- Al-for-Si substitution at the (113) twin boundary of C54-TiSi2, 1.4 solute atoms per nm², with a the shortest axis and c the longest: DFT (r2SCAN) (remark: not checked against measurements) minimum E_seg with respect to an equivalent bulk TiSi2 site (negative if bound) -0.69 eV